Mn substituting for Fe in rhombohedral BiFeO3 (space group R3c) (1 in 6) was studied in LDA (remark: doubtful: it includes the strain energy of another functional's geometry), where its ΔE_sub equals -0.87 eV.
Within r2SCAN, a neutral hafnium vacancy in ScHf6N8 (space group Fm-3m) (30-atom supercell) is found to have a mean outward displacement of first-shell atoms from the defect site of 0.119 angstrom and a largest displacement magnitude among host-lattice atoms of 0.150 angstrom.
Within PBEsol+D3(BJ), a neutral phosphorus vacancy (site 4 of 5) in Ga3Al5P5As3 (space group Cm) (32-atom supercell) (remark: doubtful: the moment doesn't fit the electron count, so bands are partly filled on this k-mesh) is found to have a M_tot per cell of 0.775 μB and a largest atomic spin magnetic moment of 0.059 μB.
Within r2SCAN, a silicon-for-arsenic substitution (site 1 of 2) in Al3PAs2 (space group P6_3mc) (1-in-16 replacement) (remark: doubtful: the moment doesn't fit the electron count, so bands are partly filled on this k-mesh) is found to have a computed widest band gap in the vicinity of the Fermi level of 1.514 eV and a computed ε(lowest unoccupied) − ε(highest occupied) of 0.000 eV.